Relaxed structures from a DFT study of a Ga vacancy near the interface of Al2SiO5 on GaN(0001)

They can include metastable forms and reference structures, such as a clean host or a free molecule. Learned potentials proposed many of the starting structures, and made any amorphous part.

A periodic cell (Al30Ga74H4N75O76Si15, charge +3), relaxed in r2SCAN:
274
Lattice="11.4785 0 0 -0.4415 11.47 0 0.5053 -0.5656 23.5528" pbc="T T T"
N 3.58 0.895 0.045
N 8.079 5.511 0.041
N 7.247 8.585 0.011
N 0.454 1.634 0.063
N 2.677 3.922 0.074
N 10.277 7.82 0.071
N 0.992 10.11 0.06
N 9.374 10.831 0.104
Ga 8.464 0.704 0.488
Ga 5.383 1.444 0.494
Ga 7.561 3.696 0.535
N 4.944 6.25 0.525
Ga 3.574 7.547 0.506
Ga 10.677 2.983 0.634
Ga 4.471 4.404 0.568
Ga 1.411 5.265 0.619
Ga 9.878 5.971 0.61
Ga 6.765 6.814 0.573
Ga 5.876 9.799 0.583
Ga 2.805 10.544 0.609
Ga 2.223 2.154 0.686
Ga 0.571 8.309 0.669
Ga 8.924 9.046 0.75
Ga -0.342 11.353 0.723
N 8.47 0.654 2.484
N 5.401 1.387 2.489
N 7.593 3.705 2.504
Ga 4.939 6.251 2.534
N 2.272 2.159 2.62
N 10.683 2.957 2.589
N 4.483 4.391 2.613
N 1.426 5.271 2.584
N 9.827 6.011 2.563
N 6.779 6.765 2.604
N 3.563 7.586 2.604
N 0.539 8.312 2.609
N 5.863 9.81 2.59
N 2.748 10.602 2.576
N -0.367 11.342 2.649
N 8.893 9.052 2.701
Ga 5.85 3.174 3.141
Ga 6.729 0.141 3.161
Ga 3.638 0.91 3.187
Ga 0.505 1.67 3.239
Ga 8.906 2.44 3.166
Ga 2.721 3.96 3.186
Ga 11.135 4.742 3.207
Ga 8.054 5.477 3.231
Ga 1.857 7.037 3.229
Ga 10.255 7.779 3.231
Ga 4.069 9.334 3.177
Ga 0.991 10.094 3.237
Ga 9.331 10.86 3.234
Ga 7.124 8.48 3.271
N 6.746 0.119 5.141
N 8.926 2.421 5.13
N 5.87 3.174 5.115
N 8.123 5.446 5.126
N 3.638 0.938 5.161
N 0.521 1.671 5.194
N 2.731 3.98 5.159
N 11.172 4.745 5.16
N 1.863 7.044 5.191
N 10.261 7.811 5.188
N 4.076 9.378 5.159
N 0.985 10.11 5.197
N 9.336 10.83 5.192
N 7.096 8.347 5.448
Ga 7.631 3.749 5.748
Ga 11.554 -0.106 5.842
Ga 8.502 0.674 5.813
Ga 5.416 1.389 5.787
Ga 2.271 2.169 5.821
Ga 10.678 2.972 5.779
Ga 4.462 4.162 5.837
Ga 1.42 5.256 5.82
Ga 9.805 6.01 5.756
Ga 0.513 8.35 5.846
Ga 2.717 10.669 5.842
Ga 3.421 7.797 5.896
Ga 8.973 9.062 5.886
Ga 5.781 9.895 5.873
N 6.561 7.217 6.052
N 6.711 7.066 7.386
N 5.386 1.49 7.726
N 10.703 2.997 7.732
N 7.6 3.764 7.707
N 4.525 4.542 7.683
N 9.855 6.08 7.71
N 3.648 7.601 7.746
N 11.588 -0.069 7.803
N 8.509 0.712 7.759
N 2.319 2.229 7.781
N 1.445 5.296 7.753
N 0.585 8.379 7.791
N 8.994 9.148 7.806
N 5.822 9.927 7.782
N 2.754 10.637 7.798
Ga 8.131 5.513 8.257
Ga 4.941 6.31 8.331
Ga 6.734 0.259 8.383
Ga 3.646 0.947 8.438
Ga 0.53 1.723 8.412
Ga 8.955 2.495 8.388
Ga 5.85 3.261 8.38
Ga 2.738 4.024 8.416
Ga 11.16 4.768 8.369
Ga 1.867 7.066 8.428
Ga 10.304 7.847 8.412
Ga 7.22 8.726 8.385
Ga 4.075 9.383 8.486
Ga 0.995 10.164 8.509
Ga 9.386 10.927 8.472
N 8.056 5.599 10.162
N 6.719 0.262 10.287
N 8.948 2.525 10.337
N 5.812 3.295 10.299
N 11.166 4.779 10.304
N 4.961 6.294 10.269
N 1.901 7.078 10.333
N 10.32 7.843 10.334
N 7.146 8.6 10.282
N 3.644 0.94 10.392
N 0.507 1.718 10.364
N 2.748 4.036 10.358
N 4.074 9.328 10.406
N 9.316 10.888 10.431
N 0.986 10.194 10.511
Ga 7.596 3.832 10.842
Ga 2.29 2.231 10.903
Ga 9.831 6.066 10.852
Ga 6.72 6.818 10.878
Ga 5.849 9.92 10.924
Ga 8.448 0.746 10.996
Ga 5.406 1.494 10.959
Ga 10.701 3.03 10.997
Ga 4.509 4.544 11.039
Ga 1.428 5.322 10.98
Ga 0.595 8.348 10.99
Ga 8.917 9.05 11.031
Ga 11.494 -0.035 11.086
Ga 3.648 7.544 11.104
Ga 2.815 10.624 11.159
H 8.95 8.657 12.5
O 6.824 6.43 12.646
O 6.048 10.389 12.615
O 7.561 3.865 12.681
O 9.774 5.685 12.675
O 8.37 1.115 12.846
O 5.467 1.841 12.8
O 2.24 2.105 12.754
O 1.005 8.205 12.785
O 11.091 0.393 12.917
O 11.107 3.177 12.883
O 4.17 4.188 12.878
O 1.161 5.488 12.853
O 3.58 7.05 12.856
O 3.328 10.475 12.909
Al 7.128 2.291 13.41
Al 0.619 1.798 13.531
Al 11.121 4.853 13.495
Al 8.182 5.458 13.506
Al 3.875 2.254 13.603
Al 2.142 6.694 13.777
Al 9.51 0.197 13.916
O 8.141 10.108 14.047
Si 6.454 10.101 14.116
Si 0.558 8.853 14.213
Al 6.343 7.07 14.269
Si 4.274 4.793 14.414
O 1.331 10.248 14.444
Si 2.874 10.828 14.406
O 10.49 8.907 14.459
O 8.121 7.052 14.587
O 5.917 8.67 14.61
O 3.47 0.929 14.672
O 8.778 4.484 14.845
O 5.56 5.618 14.818
Al 8.838 8.643 14.871
O 7.153 2.389 15.078
O 4.092 3.282 15.104
O 2.932 5.527 15.052
O 1.157 7.569 15.101
O 6.467 -0.264 15.177
O 0.784 1.724 15.197
O 11.2 5.258 15.262
O 9.737 0.748 15.5
O 3.545 10.295 15.859
Si 9.767 4.757 16.02
Al 0.091 6.765 16.445
O 8.618 9.184 16.462
Al 1.03 0.813 16.582
Si 6.676 2.434 16.559
Al 5.596 -0.346 16.662
Al 3.591 2.392 16.695
O 5.293 1.543 16.826
O 10.092 3.38 16.862
O 1.744 3.517 16.924
Al 2.744 5.044 16.901
O 9.696 6.122 16.938
O 0.739 10.568 16.889
Al 9.476 1.368 17.04
O 6.611 3.902 17.172
O 2.663 0.983 17.3
O 1.458 6.182 17.418
O 11.144 8.144 17.437
Al 2.638 10.651 17.408
O 3.889 6.649 17.532
O 7.754 1.618 17.551
O 6.744 6.837 17.556
Al 11.707 3.249 17.698
O 3.972 3.894 17.694
O 6.532 10.165 17.783
O 11.293 1.398 17.896
Si 8.136 9.703 17.861
Si 0.381 9.421 17.998
O 9.36 -0.285 18.245
Al 8.437 6.761 18.171
O 2.021 9.061 18.211
O 4.197 10.83 18.227
Si 5.331 6.961 18.287
Al 2.441 7.331 18.404
Al 5.525 4.063 18.495
O 8.398 8.439 18.869
O 11.314 4.13 19.156
O 4.976 8.284 19.158
Al 5.412 10.035 19.196
O 11.242 10.198 19.239
Al 10.741 0.15 19.26
O 8.785 5.323 19.254
O 5.402 5.636 19.339
Al 7.517 1.787 19.406
O 9.166 2.559 19.443
O 6.17 2.901 19.649
Si 9.751 4.114 19.64
O 7.111 0.147 20.041
O 2.212 6.916 20.02
O 10.668 0.9 20.911
Al 5.642 5.946 21.066
O 5.377 9.973 21.052
O 1.767 -0.388 21.323
O 7.654 2.132 21.344
O 1.397 2.542 21.3
O 10.119 3.849 21.278
O 2.364 4.684 21.305
O 9.421 7.243 21.297
O 6.372 7.495 21.313
O 8.068 9.845 21.345
O 4.573 2.436 21.421
O 2.938 8.998 21.403
Al 9.433 2.167 21.519
Si 6.156 2.925 21.519
Al 0.472 4.21 21.537
O 0.384 6.039 21.473
Si 2.414 6.314 21.49
O 0.246 8.632 21.456
Si 6.769 10.773 21.473
O 6.35 4.528 21.647
O 4.1 6.628 21.61
Al 7.971 8.123 21.638
Al 4.612 8.436 21.603
Al 0.817 0.963 21.753
Al 3.044 3.137 21.77
Si 1.528 9.575 21.831
Si 10.902 7.297 21.863
H 4.036 0.344 22.576
H 8.597 4.964 22.573
H 9.883 10.173 22.637
N 7.181 -0.381 23.259
N 9.46 1.911 23.42
N 6.297 2.643 23.431
N 2.302 6.5 23.38
N 11.691 4.147 23.496
N 4.643 8.734 23.534

A periodic cell (Al30Ga74H4N75O76Si15, charge +3), relaxed in r2SCAN:
274
Lattice="11.4785 0 0 -0.4415 11.47 0 0.5053 -0.5656 23.5528" pbc="T T T"
N 3.595 0.897 0.049
N 8.091 5.505 0.037
N 7.259 8.566 0.008
N 0.47 1.635 0.067
N 2.69 3.926 0.085
N 10.295 7.819 0.074
N 1.013 10.111 0.056
N 9.392 10.825 0.106
Ga 8.483 0.7 0.49
Ga 5.402 1.437 0.491
Ga 7.574 3.689 0.529
N 4.952 6.255 0.55
Ga 3.59 7.555 0.505
Ga 10.694 2.981 0.645
Ga 4.484 4.409 0.579
Ga 1.429 5.271 0.633
Ga 9.888 5.971 0.615
Ga 6.774 6.803 0.58
Ga 5.902 9.798 0.582
Ga 2.82 10.551 0.615
Ga 2.239 2.156 0.692
Ga 0.586 8.314 0.675
Ga 8.934 9.04 0.747
Ga -0.326 11.352 0.722
N 8.483 0.654 2.486
N 5.415 1.384 2.49
N 7.605 3.704 2.504
Ga 4.947 6.256 2.547
N 2.284 2.16 2.626
N 10.695 2.957 2.596
N 4.494 4.393 2.627
N 1.438 5.274 2.594
N 9.837 6.011 2.567
N 6.791 6.762 2.612
N 3.571 7.594 2.608
N 0.549 8.315 2.613
N 5.877 9.808 2.591
N 2.759 10.604 2.579
N -0.355 11.342 2.649
N 8.904 9.051 2.7
Ga 5.862 3.173 3.141
Ga 6.741 0.14 3.163
Ga 3.651 0.912 3.19
Ga 0.517 1.669 3.242
Ga 8.917 2.44 3.167
Ga 2.732 3.961 3.193
Ga 11.145 4.743 3.212
Ga 8.064 5.473 3.235
Ga 1.868 7.042 3.234
Ga 10.264 7.78 3.233
Ga 4.082 9.338 3.181
Ga 1.002 10.096 3.241
Ga 9.343 10.859 3.234
Ga 7.136 8.479 3.274
N 6.755 0.117 5.143
N 8.934 2.42 5.132
N 5.879 3.172 5.117
N 8.131 5.444 5.13
N 3.646 0.938 5.164
N 0.529 1.67 5.197
N 2.738 3.98 5.165
N 11.179 4.746 5.164
N 1.87 7.046 5.195
N 10.267 7.811 5.19
N 4.085 9.38 5.163
N 0.993 10.111 5.2
N 9.344 10.829 5.192
N 7.104 8.345 5.453
Ga 11.561 -0.106 5.844
Ga 8.509 0.673 5.814
Ga 5.425 1.388 5.789
Ga 2.278 2.169 5.823
Ga 10.686 2.972 5.78
Ga 7.638 3.747 5.751
Ga 4.471 4.162 5.836
Ga 1.428 5.258 5.823
Ga 9.813 6.01 5.759
Ga 0.52 8.351 5.848
Ga 2.725 10.67 5.845
Ga 3.427 7.8 5.899
Ga 8.979 9.062 5.889
Ga 5.791 9.894 5.877
N 6.571 7.215 6.055
N 6.719 7.064 7.393
N 5.391 1.488 7.728
N 10.707 2.998 7.733
N 7.604 3.764 7.709
N 4.53 4.543 7.683
N 9.857 6.08 7.711
N 3.652 7.603 7.75
N 11.592 -0.069 7.804
N 8.512 0.713 7.76
N 2.323 2.229 7.783
N 1.448 5.298 7.755
N 0.588 8.38 7.793
N 8.997 9.148 7.809
N 5.828 9.927 7.787
N 2.759 10.637 7.802
Ga 8.13 5.517 8.254
Ga 4.944 6.31 8.332
Ga 6.739 0.258 8.388
Ga 3.651 0.948 8.438
Ga 0.533 1.723 8.412
Ga 8.958 2.496 8.388
Ga 5.854 3.26 8.38
Ga 2.742 4.025 8.415
Ga 11.162 4.769 8.369
Ga 1.87 7.069 8.43
Ga 10.307 7.847 8.413
Ga 7.223 8.727 8.393
Ga 4.08 9.384 8.49
Ga 0.998 10.164 8.509
Ga 9.389 10.928 8.473
N 8.054 5.6 10.161
N 6.721 0.262 10.293
N 8.949 2.526 10.337
N 5.812 3.295 10.299
N 11.166 4.779 10.303
N 4.959 6.296 10.27
N 1.9 7.081 10.336
N 10.32 7.842 10.334
N 7.148 8.604 10.293
N 3.645 0.941 10.392
N 0.508 1.718 10.364
N 2.748 4.037 10.356
N 4.077 9.33 10.41
N 9.316 10.89 10.43
N 0.985 10.193 10.511
Ga 7.595 3.832 10.841
Ga 9.829 6.066 10.85
Ga 2.29 2.233 10.902
Ga 6.719 6.818 10.877
Ga 5.85 9.924 10.938
Ga 8.451 0.749 11
Ga 5.407 1.495 10.961
Ga 10.702 3.031 10.993
Ga 4.509 4.544 11.037
Ga 1.428 5.323 10.978
Ga 0.592 8.349 10.993
Ga 8.922 9.053 11.034
Ga 11.493 -0.036 11.084
Ga 3.647 7.546 11.107
Ga 2.813 10.626 11.154
H 8.978 8.676 12.506
O 6.814 6.424 12.644
O 6.027 10.404 12.633
O 7.554 3.862 12.679
O 9.766 5.681 12.673
O 5.465 1.842 12.803
O 2.236 2.103 12.752
O 1.154 5.491 12.848
O 0.976 8.204 12.794
O 11.082 0.388 12.913
O 8.367 1.114 12.852
O 11.103 3.175 12.88
O 4.165 4.187 12.873
O 3.566 7.059 12.858
O 3.31 10.478 12.905
Al 7.125 2.292 13.417
Al 0.612 1.793 13.522
Al 11.117 4.851 13.488
Al 8.173 5.458 13.501
Al 3.871 2.255 13.6
Al 2.129 6.698 13.778
Al 9.504 0.188 13.919
Si 6.441 10.096 14.129
O 8.128 10.101 14.05
Si 0.538 8.854 14.225
Al 6.332 7.065 14.265
Si 4.261 4.792 14.409
O 1.312 10.253 14.441
Si 2.856 10.83 14.399
O 10.474 8.913 14.497
O 8.11 7.051 14.583
O 5.898 8.662 14.606
O 3.465 0.931 14.673
O 8.749 4.48 14.843
O 5.544 5.619 14.819
Al 8.818 8.64 14.889
O 2.914 5.521 15.039
O 7.136 2.37 15.088
O 4.083 3.282 15.101
O 1.142 7.568 15.109
O 6.468 -0.286 15.213
O 0.768 1.699 15.187
O 11.182 5.251 15.254
O 9.729 0.724 15.509
O 3.523 10.289 15.848
Si 9.749 4.743 16.009
Al 11.55 6.752 16.449
O 8.546 9.168 16.477
Al 0.988 0.775 16.567
Si 6.656 2.421 16.569
Al 5.558 -0.333 16.671
Al 3.542 2.377 16.677
O 5.266 1.532 16.833
O 10.08 3.356 16.828
O 1.736 3.494 16.872
Al 2.726 5.027 16.886
O 9.678 6.104 16.931
O 0.702 10.532 16.882
Al 9.457 1.356 17.045
O 6.57 3.89 17.176
O 2.627 0.953 17.281
O 1.442 6.164 17.414
Al 2.594 10.625 17.387
O 3.867 6.592 17.491
O 11.108 8.118 17.455
O 7.741 1.625 17.57
O 6.735 6.817 17.554
Al 11.698 3.23 17.654
O 3.931 3.859 17.702
O 11.281 1.384 17.886
Si 8.119 9.694 17.892
O 6.514 10.17 17.863
Si 0.354 9.396 18.008
O 9.363 -0.302 18.238
Al 8.431 6.747 18.172
Si 5.306 6.896 18.248
O 1.998 9.033 18.196
O 4.152 10.797 18.218
Al 2.439 7.307 18.395
Al 5.48 4.02 18.5
O 8.388 8.419 18.885
O 11.33 4.156 19.085
O 4.892 8.202 19.122
Al 5.315 9.908 19.15
O 11.233 10.189 19.247
Al 10.732 0.146 19.267
O 8.795 5.323 19.263
O 5.37 5.604 19.325
Al 7.557 1.861 19.435
O 9.212 2.575 19.414
Si 9.791 4.128 19.622
O 6.149 2.896 19.663
O 2.222 6.921 20.02
O 7.325 0.273 20.177
O 10.681 0.912 20.912
Al 5.607 5.972 21.041
O 5.446 9.978 20.969
O 1.762 -0.382 21.319
O 1.418 2.55 21.314
O 10.185 3.858 21.255
O 2.399 4.687 21.315
O 9.45 7.216 21.299
O 6.376 7.502 21.286
O 4.584 2.402 21.443
O 7.711 2.354 21.36
O 2.977 9.06 21.38
O 8.118 9.802 21.366
Al 9.463 2.193 21.525
Si 6.151 2.952 21.539
O 0.428 6.04 21.489
Si 2.412 6.319 21.493
O 0.282 8.622 21.454
Si 6.843 10.764 21.463
Al 0.509 4.209 21.572
O 4.093 6.671 21.617
Al 7.991 8.088 21.632
Al 4.632 8.467 21.617
O 6.24 4.557 21.684
Al 0.825 0.971 21.755
Al 3.069 3.135 21.782
Si 1.55 9.587 21.826
Si 10.929 7.293 21.868
H 4.051 0.353 22.58
H 8.611 4.962 22.569
H 9.891 10.167 22.64
N 7.205 -0.394 23.255
N 9.481 1.908 23.424
N 6.304 2.64 23.446
N 2.316 6.505 23.39
N 11.708 4.149 23.513
N 4.664 8.748 23.532

A periodic cell (Al30Ga74H4N75O76Si15, charge +1), relaxed in r2SCAN:
274
Lattice="11.4785 0 0 -0.4415 11.47 0 0.5053 -0.5656 23.5528" pbc="T T T"
N 8.117 5.499 0.034
N 7.276 8.562 0.012
N 3.611 0.896 0.052
N 0.487 1.627 0.071
N 2.709 3.923 0.093
N 10.317 7.819 0.081
N 1.032 10.105 0.06
N 9.408 10.815 0.11
Ga 8.502 0.692 0.505
Ga 5.419 1.435 0.502
Ga 7.595 3.687 0.543
N 4.976 6.254 0.542
Ga 3.614 7.559 0.544
Ga 4.505 4.409 0.594
Ga 9.911 5.969 0.633
Ga 6.804 6.798 0.608
Ga 5.92 9.791 0.612
Ga 2.838 10.551 0.635
Ga 2.256 2.154 0.71
Ga 10.715 2.975 0.664
Ga 1.456 5.274 0.661
Ga 0.612 8.305 0.7
Ga -0.312 11.343 0.739
Ga 8.947 9.03 0.776
N 8.503 0.647 2.485
N 5.428 1.389 2.488
N 7.626 3.692 2.498
N 2.299 2.161 2.636
N 10.72 2.957 2.604
N 4.517 4.392 2.618
N 1.479 5.285 2.608
N 9.877 6.007 2.563
Ga 4.987 6.255 2.561
N 6.83 6.75 2.608
N 3.615 7.606 2.6
N 0.592 8.302 2.631
N 5.9 9.811 2.588
N 2.774 10.608 2.582
N 8.919 9.03 2.709
N -0.343 11.332 2.658
Ga 6.756 0.142 3.178
Ga 3.667 0.912 3.212
Ga 8.938 2.434 3.185
Ga 5.885 3.176 3.157
Ga 2.761 3.961 3.219
Ga 11.183 4.747 3.234
Ga 4.107 9.354 3.221
Ga 0.533 1.66 3.263
Ga 8.105 5.462 3.266
Ga 1.935 7.047 3.298
Ga 10.297 7.772 3.259
Ga 1.021 10.09 3.263
Ga 9.35 10.836 3.254
Ga 7.136 8.457 3.356
N 6.755 0.174 5.14
N 8.975 2.382 5.134
N 5.898 3.192 5.119
N 8.259 5.358 5.112
N 3.649 0.944 5.174
N 0.541 1.647 5.208
N 2.788 3.976 5.18
N 11.274 4.736 5.171
N 2.061 7.064 5.244
N 10.331 7.793 5.201
N 4.086 9.444 5.169
N 1.002 10.109 5.207
N 9.328 10.773 5.203
N 6.971 8.417 5.391
Ga 7.679 3.729 5.748
Ga 8.516 0.65 5.816
Ga 5.425 1.41 5.794
Ga 2.291 2.172 5.831
Ga 10.712 2.973 5.779
Ga 1.51 5.292 5.834
Ga 9.874 5.983 5.758
Ga 11.105 11.327 5.847
Ga 4.52 4.212 5.861
Ga 3.84 7.722 5.929
Ga 0.621 8.324 5.854
Ga 8.899 8.959 5.858
Ga 5.822 9.914 5.859
Ga 2.739 10.651 5.854
N 6.166 7.23 6.026
N 6.579 6.992 7.471
N 5.373 1.504 7.735
N 10.7 2.995 7.731
N 7.595 3.756 7.702
N 4.511 4.562 7.715
N 9.844 6.068 7.707
N 11.555 -0.084 7.809
N 8.494 0.71 7.763
N 2.3 2.233 7.791
N 1.442 5.307 7.77
N 3.618 7.632 7.818
N 0.565 8.383 7.799
N 8.916 9.103 7.789
N 5.787 9.955 7.795
N 2.729 10.655 7.815
Ga 8.001 5.62 8.097
Ga 6.715 0.258 8.384
Ga 3.635 0.958 8.432
Ga 0.51 1.713 8.401
Ga 8.939 2.509 8.368
Ga 5.847 3.277 8.371
Ga 2.732 4.032 8.413
Ga 11.14 4.778 8.35
Ga 4.93 6.355 8.387
Ga 1.868 7.09 8.422
Ga 10.273 7.839 8.376
Ga 7.116 8.668 8.363
Ga 9.339 10.886 8.443
Ga 4.053 9.399 8.497
Ga 0.976 10.16 8.501
N 8.016 5.617 10.096
N 6.7 0.272 10.3
N 8.932 2.534 10.327
N 5.793 3.302 10.299
N 11.147 4.781 10.296
N 4.923 6.299 10.33
N 1.877 7.091 10.348
N 10.294 7.846 10.312
N 7.117 8.614 10.3
N 3.626 0.955 10.393
N 0.489 1.717 10.364
N 2.725 4.038 10.364
N 4.052 9.348 10.435
N 9.29 10.888 10.415
N 0.962 10.197 10.515
Ga 7.583 3.86 10.794
Ga 9.783 6.062 10.787
Ga 2.269 2.237 10.896
Ga 6.701 6.82 10.862
Ga 5.832 9.932 10.936
Ga 8.434 0.76 10.974
Ga 5.388 1.508 10.952
Ga 10.682 3.036 10.971
Ga 4.488 4.548 11.029
Ga 1.406 5.334 10.956
Ga 0.56 8.35 10.98
Ga 8.893 9.048 11.01
Ga 11.465 -0.038 11.061
Ga 3.623 7.559 11.119
Ga 2.789 10.642 11.146
H 8.991 8.694 12.492
O 9.75 5.69 12.64
O 6.811 6.439 12.643
O 5.974 10.397 12.647
O 7.543 3.876 12.651
O 8.342 1.123 12.84
O 5.442 1.856 12.806
O 2.22 2.105 12.76
O 1.144 5.505 12.842
O 0.95 8.226 12.798
O 11.058 0.393 12.904
O 11.087 3.182 12.877
O 4.142 4.2 12.877
O 3.547 7.106 12.892
O 3.28 10.586 12.914
Al 7.109 2.313 13.394
Al 0.587 1.796 13.51
Al 11.102 4.867 13.45
Al 8.165 5.466 13.467
Al 3.856 2.282 13.594
Al 2.104 6.715 13.773
Al 9.481 0.199 13.898
O 8.107 10.111 14.033
Si 6.423 10.101 14.129
Si 0.526 8.876 14.227
Al 6.333 7.075 14.256
Si 4.246 4.816 14.403
Si 2.835 10.882 14.413
O 10.466 8.95 14.518
O 1.304 10.273 14.457
O 8.112 7.063 14.577
O 5.903 8.667 14.634
O 3.441 0.987 14.73
O 8.711 4.497 14.83
O 5.525 5.645 14.821
Al 8.805 8.658 14.868
O 2.893 5.529 15.037
O 7.112 2.378 15.074
O 4.088 3.307 15.102
O 1.121 7.583 15.115
O 6.463 -0.285 15.225
O 0.736 1.668 15.178
O 11.16 5.259 15.228
O 9.694 0.72 15.497
O 3.511 10.314 15.851
Si 9.731 4.745 15.98
Al 11.54 6.747 16.444
O 8.531 9.187 16.459
Al 0.974 0.753 16.559
Al 3.527 2.347 16.631
Si 6.64 2.418 16.558
Al 5.552 -0.335 16.679
O 5.255 1.522 16.831
O 10.064 3.345 16.78
O 1.721 3.484 16.819
Al 2.717 5.008 16.87
O 9.671 6.094 16.924
O 0.692 10.512 16.889
Al 9.443 1.361 17.03
O 6.539 3.883 17.173
O 2.604 0.942 17.293
O 1.437 6.154 17.404
Al 2.584 10.619 17.396
O 3.863 6.567 17.485
O 11.1 8.101 17.474
O 7.728 1.624 17.559
Al 11.684 3.22 17.6
O 6.738 6.796 17.558
O 3.9 3.826 17.703
O 11.269 1.378 17.865
Si 8.116 9.693 17.883
O 6.51 10.17 17.873
Si 0.347 9.381 18.019
O 9.357 -0.304 18.235
Al 8.434 6.735 18.174
Si 5.304 6.869 18.242
O 1.992 9.017 18.2
O 4.145 10.783 18.225
Al 2.438 7.287 18.395
Al 5.45 3.99 18.503
O 8.397 8.412 18.862
O 11.326 4.159 19.017
O 4.888 8.184 19.098
Al 5.308 9.883 19.15
O 11.224 10.19 19.248
Al 10.725 0.15 19.262
O 8.807 5.317 19.266
O 5.361 5.583 19.323
Al 7.569 1.866 19.437
O 9.225 2.571 19.374
Si 9.811 4.117 19.601
O 6.149 2.879 19.657
O 2.227 6.906 20.022
O 7.353 0.284 20.197
O 10.695 0.915 20.906
Al 5.619 5.971 21.039
O 5.462 9.971 20.959
O 10.226 3.839 21.228
O 1.769 -0.391 21.317
O 7.741 2.385 21.342
O 1.435 2.545 21.322
O 2.417 4.683 21.322
O 9.47 7.22 21.301
O 6.395 7.5 21.271
O 4.598 2.404 21.443
O 2.993 9.062 21.372
O 8.129 9.789 21.356
Al 9.484 2.191 21.543
O 0.438 6.031 21.495
Si 2.432 6.316 21.503
O 0.305 8.612 21.451
Si 6.861 10.757 21.468
Si 6.169 2.952 21.552
Al 0.532 4.206 21.611
O 4.108 6.675 21.602
Al 4.645 8.467 21.64
O 6.259 4.557 21.669
Al 8.005 8.08 21.657
Al 0.84 0.965 21.764
Al 3.086 3.132 21.799
Si 1.567 9.581 21.837
Si 10.946 7.29 21.882
H 4.065 0.352 22.584
H 8.631 4.962 22.567
H 9.909 10.151 22.645
N 7.222 -0.397 23.251
N 9.502 1.902 23.426
N 6.324 2.638 23.435
N 2.342 6.505 23.391
N 11.734 4.144 23.526
N 4.682 8.749 23.534
